DFT results

r2SCAN+rVV10 gives the (211) surface of Mg5Te4S in I-4 an E_surf of 0.6 J/m².
r2SCAN+U+rVV10 predicts that the (112) surface of NiSc4O8 in Cmmm (no spin) has an E_surf of 0.5 J/m².
r²SCAN predicts that the (11-20) face of rhombohedral IrMg3O6 in R-3 has an E_surf of 1.2 J/m².
r²SCAN predicts that the (21-30) face of hexagonal GaHfPd2 in P63/mmc has an E_surf of 1.8 J/m².
GGA-PBEsol predicts that the (110) surface of KSrTa2O6 in P4/mmm has an E_surf of 1.1 J/m².
r²SCAN predicts that the (110) surface of BeGeN2 in Pna21 has an E_surf of 2.1 J/m².
r²SCAN predicts that the (010) face of orthorhombic Zr3ScN4 in Cmmm has an E_surf of 1.6 J/m².
DFT-LDA gives the (001) face of orthorhombic PdNbSi in Pnma an E_surf of 2.6 J/m².
r²SCAN gives the (332) face of tetragonal Nb2Si in I4/mcm an E_surf of 2.6 J/m².
r²SCAN predicts that the (001) face of tetragonal ZnBi2O4 in P4/ncc has an E_surf of 0.4 J/m².
r2SCAN+rVV10 gives the (102) face of tetragonal GaInCu2Te4 in I-4 an E_surf of 0.5 J/m².
GGA-PBEsol predicts that the (210) face of cubic InCu4Mg in F-43m has an E_surf of 1.5 J/m².
r²SCAN predicts that the (112) face of orthorhombic CdPtCa in Pnma has an E_surf of 0.9 J/m².
r²SCAN gives the (114) face of tetragonal Sn4Ga8ZnMg3N16 in I-4m2 an E_surf of 1.9 J/m².
r²SCAN predicts that the (012) surface of Sr5Fe5O14 in Pmmm has an E_surf of 1.2 J/m².
r2SCAN+rVV10 gives the (10-10) face of hexagonal Mg2Ba in P63/mmc an E_surf of 0.6 J/m².